| Formula | System | Functional | Remark | Result |
|---|---|---|---|---|
| reaction Zr(CH3)2(Cp)* → Zr(CH3)(Cp)* + CH3* on Si-terminated ZrSi2(021) (axes c < a < b) | - | r²SCAN+rVV10//rev-vdW-DF2 | this method puts whole depositions too far uphill | reaction energy relative to isolated adsorbed species, without coadsorbate interactions -1.18 eV |
| elementary step Al(CH₃)₂Cl₂* + * → Al(CH₃)₂Cl* + Cl* on Ni₂Al₃(101̄1) with Al termination | - | RPBE//rev-vdW-DF2 | this method puts whole depositions too far uphill | reaction energy relative to isolated adsorbed species, without coadsorbate interactions -0.25 eV |
| bond scission in adsorbed CHOH yielding HCO* + H* on the Si/Ti-terminated (131) plane of the C54 polymorph of TiSi₂ (Miller indices for a < b < c) | - | r²SCAN+rVV10//rev-vdW-DF2 | not checked against measurements | reaction energy relative to isolated adsorbed species, without coadsorbate interactions -0.75 eV |
| reaction AlCpI2* → AlCpI* + I* on Al/Cu-terminated θ-CuAl2(101) | - | rev-vdW-DF2 | this method puts whole depositions too far uphill | reaction energy relative to isolated adsorbed species, without coadsorbate interactions 0.03 eV |
| amorphous Al2SiO5 | reaction Si-O + H2 → Si-H + H-O of one molecule with one Si-O bond, at one 1.61 Å bond picked as typical, with the attacked Si bonded to 4 O, and the leaving O to 2 Si at an angle of 144° to the bond | PBE0-D3(BJ) on r²SCAN+rVV10 geometries | the same calculation in r2SCAN+rVV10 missed its lab check on reaction energies; a learned potential made the glass; the search is unsure in glasses with a metal | energy of the product minus that of the free molecule plus the empty glass 1.46 eV |
| the reaction CH3CH2OH* → CH2CH2OH* + H* on Mo(110) precovered with 3.6 PF3 per nm² | 1.12 nm² cell | rev-vdW-DF2 | not checked against measurements | reaction energy relative to isolated adsorbed species, without coadsorbate interactions -0.57 eV |
| otherwise clean GaAs(110) | reaction SH* → S* + H* (decomposition of an adsorbed fragment; the group's H moves to a surface As atom that is bonded to its site) at two bonded surface atoms (Ga-SH and As-H), 1.35 nm² cell | HSE06-D3(BJ)//r²SCAN+rVV10 | not checked against measurements | reaction energy ΔE 1.30 eV; best-site reaction energy to the product, among the sites sampled 0.82 eV |
| 4H-SiC(0001), with one H on each top Si atom | etch step (*C)SiH3 + *Si-H → *C-*Si + SiH4(g), where the two that stay were already bonded before the step (SiH4 leaving, with a neighbour's H; once the site has reacted with 2 H2), 0.98 nm² cell | r²SCAN+rVV10 | this method missed its lab check on desorption; may include the relief of strain in an etched pit; on the hexagonally stacked one of this polytype's two terraces | reaction energy to separated products 1.18 eV |
| reaction Al(iPr-amd)(CH3)2* → Al(CH3)2* + iPr-amd* on Co(0001) | iPr-amd: N,N'-diisopropylacetamidinate | r²SCAN+rVV10//rev-vdW-DF2 | this method puts whole depositions too far uphill | reaction energy relative to isolated adsorbed species, without coadsorbate interactions -0.26 eV |
| formation of SiH₂CH₃* and H* from SiH₃CH₃* on the Co/Si-terminated CoSi(100) slab with CO preadsorbed at a surface density of 3.4 nm⁻² | surface cell area 1.17 nm² | optB88-vdW//rev-vdW-DF2 | not checked against measurements | reaction energy relative to isolated adsorbed species, without coadsorbate interactions -0.11 eV |
| elementary step CC(O)CCHO* + O* → CC(O)CCO* + OH* on Ir(100) | - | r²SCAN+rVV10//rev-vdW-DF2 | not checked against measurements | reaction energy relative to isolated adsorbed species, without coadsorbate interactions 0.21 eV |
| the reaction SiH3Cl* → SiH2Cl* + H* on Si-terminated tetragonal WSi2(112) precovered with 4.0 N(CH3)2 per nm² | 1.24 nm² cell | RPBE//rev-vdW-DF2 | not checked against measurements | reaction energy relative to isolated adsorbed species, without coadsorbate interactions -0.09 eV |
| otherwise uncovered (101̄0) surface of InN | reaction OH* + H* → O* + H2(g) (elimination from an adsorbed fragment; the group's H leaves with the other site's H) at two bonded surface atoms (In-OH and N-H), 1.61 nm² surface cell | RPBE//r²SCAN+rVV10 | not checked against measurements; the surface rearranged as it relaxed | ΔE_r at the best site identified, products at infinite separation 4.02 eV |
| Re(0001) with 3.8 Br per nm² on its terrace | etch step *ReBr3 + *Br → ReBr4(g) (the Re is an adatom, and takes Br from the terrace), 1.05 nm² cell | r²SCAN+rVV10 | not checked against measurements; other bonds change too | reaction energy to the adsorbed products, before desorption 0.10 eV |
| reaction Hf(cyclo[CCHCHCHCH])Cp(NH)* → HfCp(NH)* + cyclo[CCHCHCHCH]* on Hf/N-terminated HfN(100) | - | rev-vdW-DF2 | this method puts whole depositions too far uphill | reaction energy relative to isolated adsorbed species, without coadsorbate interactions 1.03 eV |
| non-crystalline Si₃N₄ with areal densities of 4.3 fluorine atoms/nm² and 4.3 NH groups/nm² | etch step (*N)2(*NH)SiF + HF(g) → (*N)(*NH)SiF2 + *NH (HF breaking the Si-N back bond (to *N)), site: Si, initial bonds: F 1.59 Å, N 1.69 Å, N 1.80 Å, N 1.84 Å, bond broken: 1.80 Å, cell area: 1.16 nm² | RPBE//r²SCAN+rVV10 | not checked against measurements; a ligand bridges two atoms, which the equation doesn't show; its edge-sharing tetrahedra may be unusually reactive; one patch of a glass that a learned potential made; one site of one small amorphous model; the surface is metastable, as it has a lower form | E_rxn (product minus isolated reactants) 0.29 eV |
| Si(100)-(2×1), with one I on each dimer atom | etch step (*Si)2(*SiI)SiI + Cl(g) → (*Si)2SiICl + *SiI• (Cl• breaking the Si-Si dimer bond), 1.18 nm² cell | RPBE//r²SCAN+rVV10 | not checked against measurements; includes the strain of a crowded layer; other bonds change too; the product isn't quite the equation's; without the halogen atom's spin-orbit coupling | energy change of reaction from isolated reactants to product, best site found -0.25 eV |
| P2O5-SiO2 glass with an atomic ratio Si:P of 8:1 (model composition Si₃₂P₄O₇₄) | reaction P=O + HCl → P(Cl)-OH of one molecule with one P=O bond, averaged over 3 representative bonds | rev-vdW-DF2 on r²SCAN+rVV10 geometries | the same calculation in r2SCAN+rVV10 missed its lab check on reaction energies; the glass is a bond-switching model; many such bonds gave no path | energy of the product minus that of the free molecule plus the empty glass 0.83 eV |
| formation of COOH* and H* from HCOOH* on the Rh(111) slab with Cp preadsorbed at a surface density of 1.3 nm⁻² | surface cell area 1.57 nm² | rev-vdW-DF2 | not checked against measurements | reaction energy relative to isolated adsorbed species, without coadsorbate interactions -0.72 eV |
| the reaction SiICH2CHCH2* → SiCH2CHCH2* + I* on Co/Si-terminated CoSi2(110) | - | RPBE//rev-vdW-DF2 | not checked against measurements; the surface itself rearranges | reaction energy relative to isolated adsorbed species, without coadsorbate interactions -0.16 eV |
| dissociation of adsorbed SiClI to adsorbed SiCl and I on Sc/Si-terminated ScSi(010) (unit cell with c < a < b) | - | optB88-vdW//rev-vdW-DF2 | not checked against measurements; a bond is so stretched that an adsorbate may be little more than its pieces | reaction energy relative to isolated adsorbed species, without coadsorbate interactions -1.56 eV |
| the reaction CH3CCH2* → CH3CCH* + H* on Ni/Si-terminated NiSi(010) (axes b < a < c) | - | RPBE//rev-vdW-DF2 | not checked against measurements | reaction energy relative to isolated adsorbed species, without coadsorbate interactions -0.18 eV |
| InAs (110) surface, no adsorbates | etch step (*As)(*Br)InBr2 → the surface without it + InBr3(g) (InBr3 leaving; once the site has reacted with 3 Br2), 1.57 nm² surface cell | RPBE//r²SCAN+rVV10 | not checked against measurements | reaction energy to the separated products 0.32 eV |
| formation of C* and F* from surface-bound CF on the (0001) facet of Ru with preadsorbed I at an areal density of 5.9 nm⁻² | surface cell area 1.02 nm² | rev-vdW-DF2 | not checked against measurements | reaction energy relative to isolated adsorbed species, without coadsorbate interactions -0.15 eV |
| N-transfer step from adsorbed NHN to the Pt(111) surface, NHN* → NH* + N* | - | rev-vdW-DF2 | not checked against measurements | reaction energy relative to isolated adsorbed species, without coadsorbate interactions -0.68 eV |
| elementary step WCl₆* + H* → WCl₅* + HCl* on W(110) | - | optB88-vdW//rev-vdW-DF2 | this method puts whole depositions too far uphill | reaction energy relative to isolated adsorbed species, without coadsorbate interactions -1.42 eV |
| organosilicate glass (SiCOH) with CH2 as a quarter of its bridges (modelled as Si32C16O48H32) | reaction Si-C + H2S → Si-SH + H-C of one molecule with one Si-C bond, at one 1.84 Å bond picked as typical, with the attacked Si bonded to 3 O and 1 C, and the leaving C to 2 H and 2 Si at angles of 110°, 110° and 110° to the bond | r²SCAN+rVV10 | this method missed its lab check on reaction energies; the glass is a bond-switching model | energy of the product minus that of the free molecule plus the empty glass 0.72 eV |
| LaF₃(0001) | ligand transfer F* + AlCl2(CH3) → Cl* + AlFCl(CH3), which hands Cl to a top La atom (originally bonded to 9 F), 1.33 nm² surface cell | RPBE//r²SCAN+rVV10 | not checked against measurements; other bonds change too | overall reaction energy, separated reactants to separated products -0.12 eV; ΔE_rxn (separated reactants → adsorbed products, before desorption) -1.49 eV; reaction energy of the product desorption step 1.37 eV |
| amorphous Al3O3N | reaction Al-O + HCl → Al-Cl + H-O of one molecule with one Al-O bond, lowest found in a search over such bonds | r²SCAN on r²SCAN+rVV10 geometries | the same calculation in r2SCAN+rVV10 missed its lab check on reaction energies; a learned potential made the glass; the search is unsure in glasses with a metal; the attacked bond doesn't fully break | energy of the product minus that of the free molecule plus the empty glass 0.46 eV |
| reaction Ir(CO)2* → Ir(CO)* + CO* on Si-terminated IrSi(011) (axes b < a < c) precovered with 15.3 Si per nm² | surface cell area 1.57 nm² | RPBE//rev-vdW-DF2 | this method puts whole depositions too far uphill; the surface itself rearranges; the layer rearranges into a lower form than its reference; an adsorbed state may be short-lived; the layer is metastable | reaction energy relative to isolated adsorbed species, without coadsorbate interactions 0.73 eV |
| reaction Me-amd* → CH3NC(CH3)NCH2* + H* on Al-terminated NiAl(100) | Me-amd: N,N'-dimethylacetamidinate | r²SCAN+rVV10//rev-vdW-DF2 | not checked against measurements | reaction energy relative to isolated adsorbed species, without coadsorbate interactions -0.31 eV |
| glassy Zn₂SiO₄ | reaction Zn-O + HF → Zn-F + H-O of one molecule with one Zn-O bond, one 2.04 Å bond, chosen for its low-lying saddle point, between the attacked Zn (bonded to 5 O) and the leaving O (bonded to 1 Si and 2 Zn, at 104° and 125° to the bond) | r²SCAN on r²SCAN+rVV10 geometries | the same calculation in r2SCAN+rVV10 missed its lab check on reaction energies; a learned potential made the glass; other bonds change too; the search is unsure in glasses with a metal; the molecule falls apart with no barrier | energy of the product minus that of the free molecule plus the empty glass -0.87 eV |